DFT results

When a free-standing wurtzite (P6_3mc) GaN(11-20) slab with 10 cation layers (double-sided HF adsorption, 3 per side per 29 Å² cell) is calculated with r2SCAN+rVV10 (remark: not checked against measurements; some molecules are loosely bound and turn easily; sensitive to the arrangement of H), the absolute electrostatic potential energy difference between the vacuum regions on either side of the slab is 1.27 eV and the ionisation potential shift relative to the clean slab (measured from the bulk valence band maximum, averaged over the two faces) is 1.05 eV. When a Zr atom (in a molecule with no bond to the surface; bonded to 3 N and 5 C) of intact adsorbed ZrCp(NMe2)3 on amorphous SiO2 with 4.1 OH per nm² (coverage 0.69 per nm²) is calculated with PBEsol ΔSCF on r2SCAN+rVV10 geometries (remark: not checked against measurements; one small patch, and a learned potential made the glass; the surface is metastable, as it has a lower form; at best metastable, as a reacted form is lower; less sure for a transition metal in a compound), the core-level Zr 3d5/2 binding-energy shift (relative to Zr bonded to 3 N and 5 C in gaseous ZrCp(NMe2)3) is 0.83 eV. We ran DD-PBE0 on HSE06 geometries on As on N's site in β-Si3N4 in P63/m (charge -1, spin 1/2, on the N site with 3 Si at a mean 1.74 Å, about C1 symmetry, nucleus: Si with 3 N at 1.75 to 1.77 Å, 1 As at 2.25 Å and 1 Si at 2.44 Å, with the most spin) (remark: this charge is never the stable one; the isotropic part lacks core polarization) and found that its Si-29 contact hyperfine constant is -300 MHz and its anisotropic ²⁹Si hyperfine constant b (A∥ = a + 2b) is -34.8 MHz. We ran r2SCAN+rVV10//PBE0-D3(BJ) on the gas-phase reaction BH2OH → BHOH + H (remark: not checked against measurements) and found that its Δ_rH(298 K) is 413.3 kJ mol⁻¹. When a surface Al atom (bonded to 5 O; 1.5 Å below the adsorbate-free surface's top heavy atom; one of 2 alike) beside the adsorbed product of the step HfCl3* → HfCl2* + Cl* (earlier: HfCl4 dissociates at its bond to Cl) on clean α-Al2O3(0001) (at a coverage of 0.73/nm²) is calculated with PBEsol ΔSCF on r2SCAN+rVV10 geometries (remark: its lab check passed, but had no case like this; the product may have lower forms), the aluminum 2p3/2 core-electron binding energy shift (ΔCEBE) from the same level in the substrate is 0.22 eV. We ran optB88-vdW//r2SCAN+rVV10 on the reaction HfCl4 → HfCl3* + Cl* at a full inhibitor layer of (dimethylamino)trimethylsilane (bound by SiMe3(NMe2) → SiC5H14N* + ½ H2; 2.0 per nm²), less one molecule per cell, on Mo(110) (clean surface) (A = 1.54 nm² per cell) (remark: not checked against measurements) and found that its TS energy relative to separated reactants is -2.99 eV, its ΔE‡ (from the adsorbed state) is 0.13 eV, its transition-state destabilization by the inhibitor (positive if raised), inhibited minus uninhibited surface at their respective best sites is -0.23 eV and its reaction energy to the adsorbed products, relative to the separated reactants is -3.05 eV. We ran RPBE ΔSCF on r2SCAN+rVV10 geometries on a C atom (bonded to H and 2 C, and to W of the surface) of intact adsorbed Ru(EtCp)2 on bare W(110) (coverage 0.88 per nm²) (remark: not checked against measurements; partly dissociated, with a bond stretched by over 18%) and found that its E_B(C 1s) + Φ(adsorbate-free surface) − E_B(C 1s of C bonded to H, 2 C and Ru in gaseous Ru(EtCp)2, heavy neighbors at 1.43, 1.43 and 2.18 Å) is -1.16 eV. When wurtzite BeO with Mg on 25% of the cation sites (stress-free, one quasi-random Be36Mg12O48 cell, single domain) is calculated with HSE06 hybrid DFT (remark: not checked against measurements), the stiffness coefficient C11 is 333 GPa, the stiffness coefficient C12 is 127 GPa, the stiffness coefficient C13 is 118 GPa, the stiffness coefficient C33 is 315 GPa and the stiffness coefficient C44 is 107 GPa.